DFT results

formula; space group; theory; bulk modulus B0 [GPa]
Ga7AlN4P4; P3m1; PBEsol; 114
Mg4Mn4Sn3Ge; I4mm; PET-OMat-S (machine-learned potential); 46